Computed values

r²SCAN+rVV10 predicts that a film of hexagonal TaS2 (0001) on tetragonal Mn2Au (103), fit 2 has a work of interfacial separation of 1.95 J m⁻², a shortest interatomic distance across the interface of 2.37 Å and a CPD of 1.62 eV.
r²SCAN+rVV10 predicts that Fm-3m NaCl(100) on Fddd Ag2SO4(011), fit 2 has a work of interfacial separation of 0.476 J m⁻², a shortest interatomic distance across the interface of 2.32 Å and an interfacial dipole of -0.583 eV.
r²SCAN+rVV10 with HSE06 band edges gives a GaSe (0001) [P-6m2]/hexagonal Si3N4 (0001) junction a barrier height for holes going from GaSe to Si3N4 of -0.0608 eV and a barrier height for electrons going from Si3N4 to GaSe of -4.07 eV.
r²SCAN gives Hf2Nb4SnC2P3 (P-6m2, No. 187) a rigidity modulus of 117 GPa and an elastic modulus of 289 GPa.
r²SCAN+rVV10 predicts that a film of cubic HfIr3 (100) on cubic PaAs (100) has a work of interfacial separation of 5.12 J m⁻², a shortest interatomic distance across the interface of 2.73 Å and a CPD of 1.86 eV.
r²SCAN+rVV10 predicts that Fm-3m La(100) on R-3c Al2O3(11-23) has a shortest interatomic distance across the interface of 2.40 Å and an interfacial dipole of 0.140 eV.
r²SCAN+rVV10 with HSE06 band edges gives a trigonal SnS2 (0001)/cubic BeSe (110) junction, fit 2 a barrier height for holes going from SnS2 to BeSe of -0.833 eV and a barrier height for electrons going from BeSe to SnS2 of -1.89 eV.
r²SCAN+rVV10 with HSE06 band edges predicts that Fm-3m NiO(100) on P63/mmc CuAlO2(10-10) has a barrier height for holes going from NiO to CuAlO2 of 0.565 eV and a barrier height for electrons going from CuAlO2 to NiO of 1.69 eV.
r²SCAN+rVV10 gives a film of cubic KCl (100) on orthorhombic BaCeO3 (010) a work of interfacial separation of 0.795 J m⁻², a shortest interatomic distance across the interface of 2.88 Å and an interfacial dipole of 0.889 eV.
r²SCAN gives a Sb/InAs (001) Schottky junction an interfacial energy of 0.651 J m⁻².
r²SCAN+rVV10 predicts that a film of orthorhombic Ag3PS4 (100) on orthorhombic Ba2ZnAs2 (010) has a work of interfacial separation of 0.962 J m⁻², a shortest interatomic distance across the interface of 2.46 Å and an interfacial dipole of 1.28 eV.
r²SCAN predicts that amorphous SiO2/HfO2 with an oxide layer of 75% Ba and 25% Dy (remark: a learned potential made the glass) has an added thickness of 2.96 Å and an energy relative to the crystalline oxide, normalised per cation of -1.11 eV.
r²SCAN+rVV10 predicts that Pt (001) on top of La2SiO5 (100) (X1 oxyorthosilicate structure) (remark: this method failed a lab check: a work of adhesion's change between two substrates) has a work of separation (WoS) of 1.23 J m⁻², an adhesion work (no more than twice the surface energy of the metal) of 1.23 J m⁻² and a θc of 120 °.
r²SCAN+rVV10 predicts that TiAl(101) on HfO2(101) (tetragonal zirconia structure) (remark: this method failed a lab check: a work of adhesion's change between two substrates) has a work of separation (WoS) of 1.62 J m⁻², an adhesion work (no more than twice the surface energy of the metal) of 1.62 J m⁻² and a θc of 102 °.
r²SCAN+rVV10 gives a film of cubic NdSb (100) on tetragonal MgTa2O6 (100) a shortest interatomic distance across the interface of 2.33 Å and an interfacial dipole of -1.00 eV.
r²SCAN+rVV10 with HSE06 band edges predicts that a cubic NaBr (100)/tetragonal BaS3 (001) junction, fit 2 has a barrier height for holes going from NaBr to BaS3 of -0.580 eV and a barrier height for electrons going from BaS3 to NaBr of 2.31 eV.